First-principles data

Q: What does HSE06 give for LaY₂ScP₄ [P2/m, monoclinic]?
A: The density of states N(E) averaged over approximately E_F ± 0.4 eV is 0.062 states/eV per atom.

Task: estimate the rev-vdW-DF2 result for InAl₃N₄ [Pm, monoclinic].
Answer: theoretical widest band gap in the vicinity of the Fermi level 2.235 eV and theoretical HOMO-LUMO energy gap ΔE_HL 2.235 eV

Q: What does LDA give for a (001) slab of scheelite-type BaWO₄ (12.5 Å thin film) (remark: doubtful: it includes the strain energy of another functional's geometry)?
A: The γ_surf is 0.52 J/m².

Q: What does PBEsol give for a thin (110)-oriented layer of BeSnSb₂ (ca. 11 Å thick, in the ordered crystal's own setting, outermost Sb sites occupied by P) (remark: doubtful: the gap is so narrow that the bands may be crossed or inverted)?
A: The theoretical electronic band gap is 0.04 eV.